MgHgTe2 in I-42d, (110) face, thickness t = 13.7 Å; LDA (remark: doubtful: it includes the strain energy of another functional's geometry); surface energy: 0.32 J/m2
CuPdBiSe3 in P212121, (001) surface, 6.7 Å film; r²SCAN; calculated smallest direct gap: 1.085 eV